At the rVV10 level, monoclinic CuS2SeSn (C2/m, No. 12) (keeping the PdSnSeS2 lattice) shows a frequency of the lowest Γ-point optical mode (negative values denote imaginary frequencies) of 28.66 cm^-1.